Simulation summary

monoclinic LaAlTa2O8 (No. 10)
functional: DFT-PBEsol
B0: 178 GPa

rhombohedral LaPtAuIn (No. 160)
functional: DFT-PBEsol
B0: 89 GPa